First-principles data

CoFe₃B₄ [Pm] by WC → N(E) within ~0.2 eV of EF 0.684 states/eV per atom, spin polarization ratio near the Fermi energy -70.06 %, highest spin moment of any atom 1.288 μ_B